Computed values

- CaMnTe₂ (space group P3̄m1, No. 164): r²SCAN+rVV10 distance to the next valence band of its spin 0.17 eV
- MgPd₂Au₆ (space group P4₂/mnm, No. 136): r2SCAN nearest neighbours (Pd–Au) 2.82 Å, nearest neighbours (Mg–Pd) 2.83 Å, nearest neighbours (Mg–Au) 2.84 Å
- YCr₂Fe₂ (space group I4/mmm, No. 139): r2SCAN bulk modulus 72 GPa
- GaTi₅Se₈ (space group P1, No. 1): r2SCAN nearest neighbours (Ti–Se) 2.48 Å, nearest neighbours (Ga–Se) 2.78 Å